DFT results

Fe1 Li1 S2 (space group R3m) was studied in hybrid DFT (HSE06), where its calculated lowest direct bandgap equals 1.88 eV.
Within DFT (r2SCAN), Li1 Ni2 Si2 (space group I4/mmm) is found to have a volume of 13.4 Å3/atom.
Within DFT (r2SCAN), LiTaRhIn (space group F-43m) is found to have a magnetization M of 0.00 μB per atom.
Within r²SCAN+rVV10, Cs1 Cu3 S2 (space group P-3m1) is found to have a ΔHf of -0.59 eV/atom.
Ag3 Pd5 Sn2 (space group I4/m) was studied in DFT (r2SCAN), where its magnetization M equals 0.00 μB per atom.
RbCuThS3 (space group Cmcm) was studied in DFT (r2SCAN), where its ΔHf equals -1.70 eV/atom.
Within DFT (r2SCAN), Fe1 V3 (space group Pm-3n) (no spin) is found to have a density of 7.05 g/cm^3, a cohesive energy of 4.73 eV/atom and a DOS at EF of 0.83 per eV per atom.
Within r²SCAN+rVV10, K2 S12 Si5 Zn1 (space group P1) is found to have a volume of 22.4 Å3/atom.
PaSbTe (space group I4/mmm) (no spin) was studied in r²SCAN+rVV10, where its ΔHf equals -0.79 eV/atom.
K3Ru2Cl9 (space group R3) was studied in r²SCAN+U, where its ΔHf equals -1.41 eV/atom.
B2 Cd1 Ti2 (space group P-6m2) was studied in DFT (r2SCAN), where its bulk modulus K equals 144 GPa.
B2 nickel beryllide (no spin) was studied in DFT (r2SCAN), where its density equals 6.48 g/cm^3, its cohesive energy equals 4.69 eV/atom and its DOS at EF equals 0.53 per eV per atom. Measurements on NiBe (Pm-3m) find a density of 6.252 g/cm³ (X-ray density).
As1 Cl6 K1 Tl2 (space group C2/m) was studied in r²SCAN+rVV10, where its volume equals 30.0 Å3/atom.
Within DFT (PBE), B4 N3 Ti5 (space group P-3m1) is found to have a rigidity modulus of 199.3 GPa and an elastic modulus (E) of 477 GPa.
Ge2 O6 Ti1 (space group C2) was studied in DFT (PBE), where its ΔHf equals -2.06 eV/atom.
C2 Co1 Cs1 O6 (space group R-3) was studied in DFT (r2SCAN), where its ΔHf equals -1.52 eV/atom.